## intermetallic TaRh (P4/mmm), in the unit cell of TaPt
LDA results
calculated band gap: 0.00 eV
experimental value: unstrained TaRh (phase not stated): band gap = 0 eV (a metal, no gap)

## intermetallic TaMo2Pt (Ama2)
PET-MAD-S 1.6 (machine-learned potential) results
atomic volume: 16.0 Å³ per atom

## tungsten sulfide (WS3) (P6/mmm)
HSE06 results
density of states within about 0.4 eV of the Fermi energy: 0.344 states/eV per atom

## In2CCl2 (P-3m1)
HSE06 results
formation enthalpy: -0.15 eV per atom

## TaNbPt10 (C2/m)
PET-OMat-S (machine-learned potential) results
maximum zone-centre phonon frequency ω_max of the modelled cell: 188.4 cm⁻¹
energy relative to the composition-weighted average of NbPt5 and TaPt5 in their Cmmm forms: -0.057 meV atom⁻¹

## Y4CNO2 (I4/mmm), in the unit cell of Sc4CNO2
r2SCAN+rVV10 results
density of states within about 0.2 eV of the Fermi energy: 0.163 states/eV per atom

## intermetallic W2CuPt (P4/mmm)
r²SCAN results
formation enthalpy: 0.12 eV per atom

## barium vanadium oxide (Ba5V4O15) (P-3m1)
r2SCAN+D3(BJ) results
me*: 1.30 mₑ